{"formula": "Zr4FeRh intermetallic", "sg": "I422", "xc": "r2SCAN", "Zr-4d N(E_F) per eV per Zr atom": 1.00, "Fe-3d N(E_F) per eV per Fe atom": 0.61, "Rh-4d N(E_F) per eV per Rh atom": 0.26}
{"formula": "Ca2AuIn7 intermetallic", "sg": "P-4m2", "xc": "r2SCAN", "abs. cross section per particle volume (small sphere in water, 400–700 nm) [μm²/μm³]": 11, "abs. cross section per particle volume (small sphere in water, 700–1350 nm) [μm²/μm³]": 4.4}
{"formula": "Y5Si2B8", "sg": "P4/mbm", "xc": "r2SCAN", "real relative permittivity (n² − k²) at 633 nm": 4.8, "ε″(633 nm)": 14}
{"formula": "magnesium rhodium boride MgRh3B", "sg": "Amm2", "xc": "r2SCAN", "mean net atomic charge of Mg from Bader analysis [e]": 1.61, "mean net atomic charge of Rh from Bader analysis [e]": -0.58, "mean net atomic charge of B from Bader analysis [e]": 0.14}
{"formula": "SrIn3Bi2 intermetallic", "sg": "C2/m", "xc": "r2SCAN+rVV10", "Sr-4d N(E_F) per eV per Sr atom": 0.18, "In-5s N(E_F) per eV per In atom": 0.10, "In-5p N(E_F) per eV per In atom": 0.22, "Bi-6s N(E_F) per eV per Bi atom": 0.030, "Bi-6p N(E_F) per eV per Bi atom": 0.22}
{"formula": "H2Pr2SSe", "sg": "P-3m1", "xc": "HSE06", "remark": "4f levels left out", "calculated energy gap [eV]": 2.8}
{"formula": "hafnium cobalt silicide Hf6CoSi2", "sg": "P-62m", "xc": "r2SCAN", "absorptive part of the interband relative permittivity at 3 eV": 15, "absorptive part of the interband relative permittivity at 5 eV": 8.8}
{"formula": "lead vanadium oxide Pb2V5O12", "sg": "P2/c", "xc": "r2SCAN+U", "average electron effective mass [mₑ]": 9.30}
{"formula": "ZrSi2O6", "sg": "C2/c", "xc": "r2SCAN", "average electron effective mass [mₑ]": 7.90}
{"formula": "AgCe2LiO2Te2", "sg": "P-4m2", "xc": "r2SCAN", "V_zz(Li) [×10²¹ V/m²]": -0.032, "asymmetry parameter of the electric field gradient at Li": 0.00, "absolute value of eQV_zz/h at the lithium nucleus [MHz]": 0.031, "highest nuclear quadrupole resonance frequency of lithium [MHz]": 0.016, "V_zz(Ag) [×10²¹ V/m²]": -3.15, "asymmetry parameter of the electric field gradient at Ag": 0.00}
{"formula": "ErCuAs2", "sg": "P4/nmm", "xc": "r2SCAN", "closest Cu–As contact distance [Å]": 2.49, "shortest As–As distance [Å]": 2.73, "closest Er–As contact distance [Å]": 2.91}
{"formula": "Sc2TiZnO", "sg": "P4/mmm", "xc": "r2SCAN", "(ρλ)_max (worst transport axis) [×10⁻¹⁶ Ω m²]": 30.3}
{"formula": "BaIrSn intermetallic", "sg": "C2/m", "xc": "r2SCAN", "second-order elastic constant C44 [GPa]": 22.5, "second-order elastic constant C55 [GPa]": 18.4, "second-order elastic constant C66 [GPa]": 40.3, "second-order elastic constant C15 [GPa]": 8.4, "second-order elastic constant C25 [GPa]": 15.4, "second-order elastic constant C35 [GPa]": -7.1}
{"formula": "strontium palladium copper silicide Sr2Pd4CuSi3", "sg": "P-4m2", "xc": "r2SCAN", "E_f [eV atom⁻¹]": -0.7}
{"formula": "BaAg2Ga5", "sg": "Immm", "xc": "r2SCAN", "real relative permittivity (n² − k²) at 633 nm": -11, "ε″(633 nm)": 24}
{"formula": "strontium nickel silicide SrNiSi", "sg": "P21/c", "xc": "r2SCAN", "E_f [eV atom⁻¹]": -0.6}
{"formula": "Ce5CmN6", "sg": "C2/m", "xc": "r2SCAN", "(ρλ)_max (worst transport axis) [×10⁻¹⁶ Ω m²]": 20.0, "spin polarization of the current [%]": 55}
{"formula": "calcium nickel oxide Ca2Ni2O5", "sg": "Pbam", "xc": "r2SCAN+U", "calculated band gap of the insulating spin channel [eV]": 1.50}
{"formula": "U2CoC2H", "sg": "Immm", "xc": "r2SCAN", "reflectance at 450 nm [%]": 45, "reflectance at 550 nm [%]": 43, "reflectance at 633 nm [%]": 45, "reflectance at 650 nm [%]": 46}
{"formula": "germanium monoselenide", "sg": "R-3m", "xc": "r2SCAN+rVV10", "second-order elastic constant C11 [GPa]": 116, "second-order elastic constant C12 [GPa]": 30.9, "second-order elastic constant C13 [GPa]": 7.9, "second-order elastic constant C33 [GPa]": 33.1, "second-order elastic constant C44 [GPa]": 10.7, "second-order elastic constant C14 [GPa]": -0.4}
{"formula": "barium strontium aluminum antimonide BaSr2Al2Sb4", "sg": "C2/m", "case": "121Sb Mössbauer spectrum", "xc": "r2SCAN+rVV10", "site-averaged isomer shift δ_IS (rel. to InSb) [mm/s]": 0.56}
{"formula": "YCrAl11 intermetallic", "sg": "C2/m", "xc": "r2SCAN", "4d-projected electron count per Y site in the occupied bands": 2.2, "yttrium 4d band centre (filled states only, Fermi level at zero) [eV]": -2.56, "3d-projected electron count per Cr site in the occupied bands": 5.5, "chromium 3d band centre (filled states only, Fermi level at zero) [eV]": -1.92, "3p-projected electron count per Al site in the occupied bands": 2.1, "aluminum 3p band centre (filled states only, Fermi level at zero) [eV]": -4.25}
{"formula": "SrGe2VO7", "sg": "C2", "xc": "r2SCAN+U", "V magnetic moment [μ_B]": 0.81}
{"formula": "Y4Co3Ni intermetallic", "sg": "Pmm2", "xc": "r2SCAN", "d ln M/d ln V": 1.38, "hydrostatic bulk modulus [GPa]": 68.3}
{"formula": "ruthenium rhodium copper germanide RuRhCuGe", "sg": "F-43m", "xc": "r2SCAN", "absorptive part of the interband relative permittivity at 3 eV": 11, "absorptive part of the interband relative permittivity at 5 eV": 7.7}
{"formula": "terbium cobalt iodide Tb7CoI12", "sg": "R-3", "xc": "r2SCAN+rVV10", "energy separation between the two highest valence bands [eV]": 0.00}
{"formula": "beta-Cl2O3SeZn2", "xc": "r2SCAN+rVV10", "m_e* at 20° from [10−1] [mₑ]": 1.4, "conduction-band effective mass along b [mₑ]": 2.1, "m_e* at 20° from [101] [mₑ]": 6.0}
{"formula": "ordered Mg0.5Cd0.5Te", "sg": "Cm", "xc": "r2SCAN+rVV10", "mean Bader atomic volume of magnesium [Å³]": 7.6, "mean Bader atomic volume of cadmium [Å³]": 24.5, "mean Bader atomic volume of tellurium [Å³]": 51.9}
{"formula": "Ni8RuRh2 intermetallic", "sg": "C2/m", "xc": "r2SCAN", "mean net atomic charge of Ni from Bader analysis [e]": 0.08, "mean net atomic charge of Ru from Bader analysis [e]": 0.00, "mean net atomic charge of Rh from Bader analysis [e]": -0.31}
{"formula": "Hf2O5Se2Y2", "sg": "I4/mmm", "xc": "r2SCAN", "G [GPa]": 56.8, "Young's modulus (Y) [GPa]": 148, "Poisson's ratio σ": 0.30, "density ρ [g cm⁻³]": 6.77, "hydrostatic bulk modulus [GPa]": 122, "A^U": 0.73}
{"formula": "Ni3Zn2Ga2 intermetallic", "sg": "R-3m", "xc": "r2SCAN", "second-order elastic constant C11 [GPa]": 260, "second-order elastic constant C12 [GPa]": 120, "second-order elastic constant C13 [GPa]": 81.7, "second-order elastic constant C33 [GPa]": 219, "second-order elastic constant C44 [GPa]": 57.5, "second-order elastic constant C14 [GPa]": -1.0}
{"formula": "Sn6AsTe3S2", "sg": "C2/m", "xc": "r2SCAN+rVV10", "colour parameter L*": 86, "color coordinate a*": 0.00, "b* (CIELAB color)": 1, "CIELAB chroma C*": 1}